DFT results

β-V2O5, +3% uniaxial strain along [010], other dimensions held / r²SCAN+D3(BJ) / hole mass (harmonic mean over directions) 2.367 m_e / energy relative to the unstrained cell 7.972 meV/atom / uniaxial stress, positive in tension 8.008 GPa
hexagonal Mo4GaPbC2 in P-6m2 / r²SCAN-L / formation energy 0.03 eV/atom
TlOCl in Pmmn / CAM-B3LYP / computed smallest direct gap 4.899 eV
monoclinic HfZrMoN2 in Cm / SOGGA / formation energy -1.43 eV/atom